Calculated properties

formula; symmetry; case; theory; result
alpha-Al2O3; R-3c; defect pair of a germanium substitutional on aluminum and a zirconium substitutional on aluminum (Ge(Al)–Zr(Al)), charge -1, spin 1/2, about C3 symmetry, nucleus: Al with 6 O at 1.79 to 1.99 Å, 2.99 Å from the atom with the most spin, mean of 3 alike; r²SCAN on HSE06 geometries; "²⁷Al quadrupolar coupling constant -4.42 MHz; net spin within the atom's Voronoi cell 0.001 electrons"
AlN; -; iridium substitutional on aluminum (Ir(Al)), charge -2, spin 1, about C3v symmetry, nucleus: Al with 4 N at 1.84 to 1.92 Å, 2.76 Å from the atom with the most spin, mean of 3 alike; HSE06; "²⁷Al quadrupolar coupling constant -4.71 MHz; ηQ 0.88; net spin within the atom's Voronoi cell 0.017 electrons; local p-channel spin population (PAW-sphere projection) 0.001 electrons; d-orbital spin population in the atom's PAW sphere 0.004 electrons"